Calculations on GaAl3P2As2 (space group Pm) with PBE yield an a-axis lattice constant of 5.609 Å, a b-axis length of 3.975 Å and a c of 7.955 Å.